Simulation summary

| Compound | Case | Method | Remark | Result |
|---|---|---|---|---|
| gas-phase protolysis RuCp2 + HI → RuCpI + CpH | - | ωB97X-D3(BJ) | - | ΔS of reaction at 1 bar and 298 K 81.7 J/(mol K); ΔZPE of reaction 7.7 kJ mol⁻¹ |
| reaction acac* + HI* → Hacac* + I* on Ru(0001) | Hacac: acetylacetone (enol), acac: acetylacetonate | optB88-vdW//rev-vdW-DF2 | the same calculation in rev-vdW-DF2 missed its lab check; a lower minimum lies just before the saddle; the top lies below the separated reactants or products | transition-state energy relative to the separately adsorbed reactants -0.07 eV |